DFT results

[DFT-LDA] TiSTe (space group P3m1), 2D form, 1 layer (remark: doubtful: it includes the strain energy of another functional's geometry): formation energy = -1.1 eV/atom
[PET-OMAD-S (machine-learned potential)] In3Al3P5As (space group P1): formation energy = -0.4 eV/atom
[PW91] ordered Hf0.5Zr0.5Cl4 (space group P2) (remark: doubtful: it includes the strain energy of another functional's geometry): formation energy = -1.9 eV/atom
[PET-OMat-S (machine-learned potential)] orthorhombic Mo2C: formation energy = -0.2 eV/atom [measured: formation enthalpy = -52.3 kJ/mol, or -0.181 eV/atom (orthorhombic, 298 K)]
[PW91] ordered BaZr0.5Ti0.5O3 (space group Fm-3m) (remark: doubtful: it includes the strain energy of another functional's geometry): formation energy = -3.2 eV/atom
[PBE+D3(BJ)] ordered TiCl1.5IBr0.5 (space group Pm): formation energy = -1.5 eV/atom
[r2SCAN meta-GGA] CrMo3N4 (space group P-6m2): formation energy = -0.5 eV/atom
[GGA-PBE] LaYAl2O6 (space group R32): formation energy = -3.2 eV/atom
[PBE+D3(BJ)] WTaSSe3 (space group P3m1): formation energy = -0.7 eV/atom
[r2SCAN meta-GGA] SnWMoTiS8 (space group P-1): formation energy = -0.8 eV/atom
[GGA-PBEsol] CsRbPb2Sn2O7 (space group P3): formation energy = -1.5 eV/atom
[GGA-PBEsol] Pt3S2Se4 (space group C2/m): formation energy = -0.4 eV/atom